r²SCAN gives the 22 O atoms (those within 4 Å of the defect) at an O vacancy holding one H (charge -1; as H on metal; the missing O was bonded to 1 In, 1 Ga and 1 Zn; nearest metals Ga at 1.4 Å, In at 1.7 Å, Zn at 2.2 Å, Zn at 3.3 Å and In at 3.5 Å) in amorphous InGaZnO4 (remark: not checked against measurements; a learned potential made the glass; metals trap two of the electrons, and in HSE06 such forms are almost never as stable as charge +1; without the cell's charged background, about 0.2 eV higher per unit of positive charge) a mean O 1s ΔBE (initial state, same atoms, defective minus defect-free) of -0.02 eV.
r²SCAN gives the 16 O atoms (those within 4 Å of the defect) at an O vacancy holding two H (charge 0; as two H on metals; the missing O was bonded to 4 In; nearest metals In at 2.0 Å, In at 2.1 Å, In at 2.9 Å, In at 3.2 Å and In at 3.6 Å) in amorphous In2O3 (a-In2O3) (remark: not checked against measurements; a learned potential made the glass; the structure isn't a minimum in HSE06) a mean O 1s ΔBE (initial state, same atoms, defective minus defect-free) of -0.05 eV.
PBEsol on HSE06 geometries gives the model's 85 O atoms bonded to two Si in the amorphous SiO2 in a stack of SiO2 on (001) silicon (remark: atoms' shifts narrowly missed their lab check; one small model of the interface) an average O 1s binding-energy shift in the initial-state approximation, referenced to the mean of the oxygen atoms inside the amorphous SiO2 of 0.04 eV, a min. initial-state O 1s CLS (vs. a-SiO2 interior average) of -0.18 eV and a maximum initial-state O 1s XPS chemical shift, measured from the mean peak position inside the amorphous SiO2 of 0.39 eV.
r²SCAN gives the 12 O atoms (those within 4 Å of the defect) at an O vacancy (charge 0; the missing O was bonded to 3 In and 1 Zn; nearest metals Zn at 1.6 Å, In at 1.9 Å, In at 2.5 Å, In at 2.9 Å and In at 3.1 Å) in amorphous In-Ga-Zn oxide (In:Ga:Zn = 3:1:2) (remark: not checked against measurements; a learned potential made the glass; it may ionize in a larger cell) a mean O 1s ΔBE (initial state, same atoms, defective minus defect-free) of -0.06 eV.
r²SCAN gives the 11 non-hydroxyl O atoms (those within 4 Å of the defect) at interstitial H (charge +1; as a hydroxyl; nearest metals Zn at 2.4 Å, In at 2.5 Å, Zn at 2.5 Å, In at 2.6 Å and In at 2.6 Å) in amorphous In-Ga-Zn-O (In:Ga:Zn = 4:2:3) (remark: not checked against measurements; a learned potential made the glass; without the cell's charged background, about 0.2 eV higher per unit of positive charge) a mean O 1s ΔBE (initial state, same atoms, defective minus defect-free) of 0.12 eV.
r²SCAN predicts that the 10 non-hydroxyl O atoms (those within 4 Å of the defect) at interstitial H (charge -1; as a hydroxyl; nearest metals Zn at 2.4 Å, In at 2.6 Å, In at 2.8 Å, In at 2.9 Å and In at 3.1 Å) in amorphous In-Ga-Zn oxide (In:Ga:Zn = 5:1:6) (remark: not checked against measurements; a learned potential made the glass; metals trap two of the electrons, and in HSE06 such forms are almost never as stable as charge +1; includes a lasting rearrangement of the glass; without the cell's charged background, about 0.2 eV higher per unit of positive charge) has a mean O 1s ΔBE (initial state, same atoms, defective minus defect-free) of -0.15 eV.
r²SCAN gives the 13 non-hydroxyl O atoms (those within 4 Å of the defect) at interstitial H (charge +1; as a hydroxyl; nearest metals Ga at 2.4 Å, Zn at 2.5 Å, Zn at 2.8 Å, Zn at 2.9 Å and Zn at 2.9 Å) in amorphous In-Ga-Zn-O (In:Ga:Zn = 1:3:2) (remark: not checked against measurements; a learned potential made the glass; without the cell's charged background, about 0.2 eV higher per unit of positive charge) a mean O 1s ΔBE (initial state, same atoms, defective minus defect-free) of 0.08 eV.
PBEsol on HSE06 geometries predicts that the model's 8 O atoms bonded to four Al in the amorphous Al2O3 in a stack of Al2O3 on (001) silicon (remark: atoms' shifts narrowly missed their lab check; one small model of the interface) has an average O 1s binding-energy shift in the initial-state approximation, referenced to the mean of the oxygen atoms inside the amorphous Al2O3 of 0.19 eV, a min. initial-state O 1s CLS (vs. a-Al2O3 interior average) of -0.42 eV and a maximum initial-state O 1s XPS chemical shift, measured from the mean peak position inside the amorphous Al2O3 of 1.12 eV.
r²SCAN predicts that the 11 O atoms (those within 4 Å of the defect) at an O vacancy holding one H (charge -1; as H on metal; the missing O was bonded to 1 In, 1 Ga and 1 Zn; nearest metals Ga at 2.0 Å, In at 2.1 Å, Zn at 2.4 Å, In at 3.2 Å and Zn at 3.5 Å) in amorphous In-Ga-Zn-O (In:Ga:Zn = 1:1:4) (remark: not checked against measurements; a learned potential made the glass; it may ionize in a larger cell; metals trap two of the electrons, and in HSE06 such forms are almost never as stable as charge +1; without the cell's charged background, about 0.2 eV higher per unit of positive charge) has a mean O 1s ΔBE (initial state, same atoms, defective minus defect-free) of -0.02 eV.
r²SCAN predicts that the 20 O atoms (those within 4 Å of the defect) at an O vacancy holding two H (charge 0; as two H on metals; the missing O was bonded to 1 Ga and 3 Zn; nearest metals Zn at 1.7 Å, Zn at 1.9 Å, Zn at 1.9 Å, Ga at 2.4 Å and In at 3.5 Å) in amorphous In-Ga-Zn-O (In:Ga:Zn = 1:2:1) (remark: not checked against measurements; a learned potential made the glass; includes a lasting rearrangement of the glass) has a mean O 1s ΔBE (initial state, same atoms, defective minus defect-free) of 0.08 eV.
r²SCAN predicts that the 14 O atoms (those within 4 Å of the defect) at an O vacancy holding one H (charge +1; as H on metal; the missing O was bonded to 3 In and 1 Zn; nearest metals Zn at 2.0 Å, In at 2.1 Å, In at 2.2 Å, In at 2.7 Å and Zn at 2.8 Å) in a-InZnO (In:Zn = 1:3) (remark: not checked against measurements; a learned potential made the glass; without the cell's charged background, about 0.2 eV higher per unit of positive charge) has a mean O 1s ΔBE (initial state, same atoms, defective minus defect-free) of 0.03 eV.
r²SCAN gives the 12 non-hydroxyl O atoms (those within 4 Å of the defect) at interstitial H (charge +1; as a hydroxyl; nearest metals Ga at 2.5 Å, In at 2.6 Å, In at 2.6 Å, In at 2.9 Å and In at 2.9 Å) in a-InGaO (In:Ga = 1:2) (remark: not checked against measurements; a learned potential made the glass; includes a lasting rearrangement of the glass; without the cell's charged background, about 0.2 eV higher per unit of positive charge) a mean O 1s ΔBE (initial state, same atoms, defective minus defect-free) of 0.06 eV.